Within ωB97X-D3(BJ), an intermediate in the gas-phase ligand metathesis AlH(CH3)2 + Al(C2H5)3 → AlH(C2H5)(CH3) + Al(C2H5)2(CH3) (2S+1 = 1, both reactant-side and product-side bonds present) is found to have an entropy with respect to the infinitely separated reactants (298 K, 1 bar) of -204.8 J/(mol K), an Al-Al bond length, additional bond between the reaction partners of 2.54 Å, a Mayer bond index of the additional Al–Al bond between the reactant fragments of 0.21 and a total Hirshfeld charge of the reactant 1 fragment of -0.02 e.
an intermediate in the gas-phase ligand metathesis Ti(CH3)Cl3 + Al(CH3)3 → Ti(CH3)2Cl2 + Al(CH3)2Cl (2S+1 = 1, both reactant-side and product-side bonds present) was studied in ωB97X-D3(BJ), where its entropy with respect to the infinitely separated reactants (298 K, 1 bar) equals -191.4 J/(mol K), its titanium–aluminum interatomic distance for the additional bond joining the reactants equals 2.65 Å, its Mayer bond order of the additional Ti–Al bond between the two reactants equals 0.22, its titanium–carbon interatomic distance for the additional bond joining the reactants equals 2.56 Å, its Mayer bond order of the additional Ti–C bond between the two reactants equals 0.38 and its total Hirshfeld charge of the reactant 1 fragment equals -0.11 e.